transition-state theory on ωB97M-V//r2SCAN+rVV10 gives the reaction Hf(NMe2)4 → HfC8H24N4(H)* (in which the surface's O-H bond parts, with what it took from the surface in brackets; Hf(NMe2)4 = tetrakis(dimethylamido)hafnium) at a full inhibitor layer of octylphosphonic acid (bound by OctPO3H2 + OH* → PC8H17O3* + H* + H2O; 5.0 per nm²), less one molecule per cell, on amorphous HfO2 with 6.7 OH per nm² (1.19 nm² cell, gas at 10 Pa) (remark: not checked against measurements; from a constrained structure, not a true saddle; one patch of a glass that a learned potential made; the final products' energy is unknown; the reference layer relaxed to a lower form; with estimated vibrations) a log10 of the net rate per site in s⁻¹ at 150 °C, ignoring competing reactions of -37.2, a log10 of the net rate per site in s⁻¹ at 250 °C, ignoring competing reactions of -31.1 and a log10 of the net rate per site in s⁻¹ at 350 °C, ignoring competing reactions of -27.0.